- Mn4 Pd1 V5 (space group P4/mmm, No. 123): r2SCAN meta-GGA electric field gradient (EFG) Vzz at palladium nuclei 0.96 ×10²¹ V/m², EFG asymmetry parameter η at the Pd site 0.00, Pd quadrupolar coupling constant CQ (absolute value) 15.4 MHz, highest Pd NQR frequency 4.61 MHz